First-principles data

## zinc-blende ZnTe, substitutional cadmium impurity at the zinc site, neutral charge state
DFT (PBEsol) results
remark: a lower structure may have been missed; this charge state may not be the stable one
interatomic separation r(Cd-Te) for the 4 Te atoms closest to Cd: 2.77 Å
radial force constant kr between Cd and each of its 4 nearest Te neighbours: 4.2 eV/Å²